First-principles data

Compound & Space group & Theory & Remark & Net magnetic moment [μB per atom] \\
\hline
Na₃TeF & Pm3̄m, No. 221 & r2SCAN+rVV10 & - & 0.00 \\
In₄RhMg & I4/mcm, No. 140 & r2SCAN & - & 0.00 \\
TaCaO₂N & Pmc2₁, No. 26 & r2SCAN & - & 0.00 \\
MoDyB₄ & Pbam, No. 55 & r2SCAN & 4f moments left out & 0.00 \\